Computed values

Within r²SCAN+rVV10, 1L-GaGeTe/1L-phosphorene is found to have a binding energy of 16.02 meV/Å², a spacing of 3.661 Å and an interface dipole of -0.147 eV.